L10 FeNi in P4/mmm, tetragonal by AM05 -> density of states N(E) averaged over approximately EF ± 0.2 eV 0.639 states/eV per atom, Fermi-surface average of vF 4.497 10⁵ m/s, near-EF spin polarization -33.26 %, largest atomic spin magnetic moment 2.515 Bohr magnetons, energy per atom referenced to the CsCl-type structure -159.1 meV/atom; vs observed: Fe0.5Ni0.5 (alloy, Fm-3m): ordered moment = 2.6 μB (for Fe, neutron diffraction and magnetometry)
Cs2WI6 in Fm-3m, cubic by r2SCAN -> density of states N(E) averaged over approximately EF ± 0.2 eV 1.234 states/eV per atom, shear modulus (VRH average) 5.72 GPa, isotropic Young's modulus in the Voigt–Reuss–Hill (VRH) scheme 14.64 GPa, elastic stiffness constant C11 15.97 GPa, elastic stiffness constant C12 8.66 GPa, elastic stiffness constant C44 7.71 GPa
In4GaAsSb4 in R-3m, rhombohedral, pressurized to 0.5 GPa by LDA -> density of states N(E) averaged over approximately EF ± 0.2 eV 0.568 states/eV per atom
Pb2Si2Se3Te3 in Cm, monoclinic by LDA -> density of states N(E) averaged over approximately EF ± 0.2 eV 0.271 states/eV per atom